First-principles data

compound & space group & method & result \\
\hline
cubic Na$_2$SO$_4$ & #227 & PBE & calculated direct gap E$_g$^dir 4.38 eV \\
orthorhombic CoAs$_2$P & #71 & r²SCAN+rVV10 & calculated direct gap E$_g$^dir 0.28 eV \\
tetragonal AuTlF$_4$ & #140 & HSE06 & calculated direct gap E$_g$^dir 2.94 eV \\
trigonal CaLiGeSe$_3$ & #162 & HSEsol & calculated direct gap E$_g$^dir 2.60 eV; theoretical density 4.24 g/cm³; decomposition energy (negative if stable) -2 meV/atom \\